Calculated properties

- Ca₃AuGa₂ (space group Cmmm): DFT (r2SCAN) D(E_F) with spin-orbit interaction 0.50 per eV per atom
- TiMnPt6 (space group P63/mmc): DFT (r2SCAN) D(E_F) with spin-orbit interaction 0.81 per eV per atom, E_coh (SOC) 5.53 eV per atom
- Hf₂Te₃S (space group C2/m): r2SCAN+rVV10 D(E_F) with spin-orbit interaction 0.11 per eV per atom
- HfZrIn₂ (space group P4/mmm): DFT (r2SCAN) D(E_F) with spin-orbit interaction 0.57 per eV per atom
- HfTiFe (space group Imma): DFT (r2SCAN) D(E_F) with spin-orbit interaction 0.49 per eV per atom, E_coh (SOC) 5.23 eV per atom
- Na₃PaPu₂Se₆ (space group C2/m): r2SCAN+rVV10 D(E_F) with spin-orbit interaction 0.69 per eV per atom
- HfZr3N2 (space group P-3m1): DFT (r2SCAN) D(E_F) with spin-orbit interaction 0.70 per eV per atom, E_coh (SOC) 6.74 eV per atom
- Na₃OsBr₈ (space group C222): r2SCAN+rVV10 D(E_F) with spin-orbit interaction 0.59 per eV per atom
- RhBi₄Te (space group C2/c): r2SCAN+rVV10 D(E_F) with spin-orbit interaction 0.47 per eV per atom
- YNi₄Sn₆ (space group I4̄2m): DFT (r2SCAN) D(E_F) with spin-orbit interaction 0.46 per eV per atom
- Pt₂GaSn (space group P2₁/m): DFT (r2SCAN) D(E_F) with spin-orbit interaction 0.31 per eV per atom
- Ba₂SrTaO₆ (space group C2/m): DFT (r2SCAN) D(E_F) with spin-orbit interaction 0.64 per eV per atom
- YAuIn₂ (space group Cmcm): DFT (r2SCAN) D(E_F) with spin-orbit interaction 0.41 per eV per atom
- HfZrIr₄Zn₂ (space group P4/mmm): DFT (r2SCAN) D(E_F) with spin-orbit interaction 0.08 per eV per atom, E_coh (SOC) 5.77 eV per atom
- TaV₃W₄ (space group Pmmm): DFT (r2SCAN) D(E_F) with spin-orbit interaction 0.80 per eV per atom, E_coh (SOC) 6.52 eV per atom
- Sc2Ta4C3P3 (space group C2/c): DFT (r2SCAN) D(E_F) with spin-orbit interaction 0.26 per eV per atom, E_coh (SOC) 6.90 eV per atom
- Ba₃Pt₈Cu (space group R3m): DFT (r2SCAN) D(E_F) with spin-orbit interaction 0.60 per eV per atom
- TiTeSe (space group C2/m): r2SCAN+rVV10 D(E_F) with spin-orbit interaction 0.27 per eV per atom
- Ba₆AuN (space group P3̄1m): r2SCAN+rVV10 D(E_F) with spin-orbit interaction 0.99 per eV per atom
- Y2IrP (space group Amm2): DFT (r2SCAN) D(E_F) with spin-orbit interaction 0.35 per eV per atom, E_coh (SOC) 5.73 eV per atom
- Ba4PdSn (space group C2/c): DFT (r2SCAN) D(E_F) with spin-orbit interaction 0.67 per eV per atom
- RaCrAsO (space group P4/nmm): r2SCAN+rVV10 D(E_F) with spin-orbit interaction 0.63 per eV per atom
- Ir₃PtAl₄ (space group P4/mmm): DFT (r2SCAN) D(E_F) with spin-orbit interaction 0.18 per eV per atom, E_coh (SOC) 5.82 eV per atom
- La4IrTeSe2 (space group P2/m): r2SCAN+rVV10 D(E_F) with spin-orbit interaction 0.59 per eV per atom
- VW₇ (space group R3̄m): DFT (r2SCAN) D(E_F) with spin-orbit interaction 0.36 per eV per atom, E_coh (SOC) 7.28 eV per atom
- CsCl-type AuZn: DFT (r2SCAN) D(E_F) with spin-orbit interaction 0.23 per eV per atom
- pyrochlore lead antimonate: DFT (r2SCAN) D(E_F) with spin-orbit interaction 0.35 per eV per atom
- PtTe5 (space group C2/m): r2SCAN+rVV10 D(E_F) with spin-orbit interaction 0.34 per eV per atom
- Tl₃CeNp₃S₈ (space group R3̄m): r2SCAN+rVV10 D(E_F) with spin-orbit interaction 0.78 per eV per atom
- RhPt₉Sn₂ (space group P4/mmm): DFT (r2SCAN) D(E_F) with spin-orbit interaction 0.91 per eV per atom
- SrPt₂Ga₅ (space group Immm): DFT (r2SCAN) D(E_F) with spin-orbit interaction 0.27 per eV per atom
- ScHfFe₂Al₄ (space group Pm): DFT (r2SCAN) D(E_F) with spin-orbit interaction 0.51 per eV per atom, E_coh (SOC) 4.53 eV per atom